Calculated properties

a-InGaZnO₄ (low density, 5.24 g/cc), O atom (bonded to 2 In and 1 Ga at 1.79 to 2.11 Å), melt-quench model no. 4, without defects / LAK on r2SCAN geometries (remark: such values missed their lab check; a learned potential made the glass) / nuclear quadrupole coupling constant C_Q of ¹⁷O 5.28 MHz